Calculated properties

MgZrPt2Bi2 [I-42d], T/K = 300 by DFT (r2SCAN) (remark: metallic, and in good metals electrons carry most of the heat; the lattice part leaves out scattering by electrons, so may be too high) → phonon thermal conductivity along the a axis 4.9 W/m·K, b-axis lattice thermal conductivity 4.9 W/m·K, c-axis lattice thermal conductivity 4.6 W/m·K